Calculated properties

According to DFT (PBEsol), the band of the symmetric C-H stretch of CH3 bonded to C (one mode per cell) at the reacting site after the step O-H* + SiMe3(OEt) → O-SiMe2(OEt)* + CH4 on α-cristobalite SiO2(101) surface with 4.9 single silanol groups per nm² (slab model with a cell area of 1.6 nm²) (remark: such values missed their lab check in r2SCAN+rVV10; the product may have lower forms) has a harmonic wavenumber of 2960 cm-1.